DFT results

With DD-PBE0 on HSE06 geometries, we obtain for the silicon vacancy complexed with sulfur replacing carbon in 4H-silicon carbide (4H polytype, charge -1, spin 1/2, on the hexagonal site of C and the quasi-cubic site of Si, about C1 symmetry, nucleus: Si with 4 C at 1.84 to 1.91 Å, 1.84 Å from the atom with the most spin) (remark: the isotropic part lacks core polarization) an isotropic ²⁹Si hyperfine coupling a of 30.6 MHz and an axial ²⁹Si hyperfine coupling b (A∥ = a + 2b) of 0.51 MHz.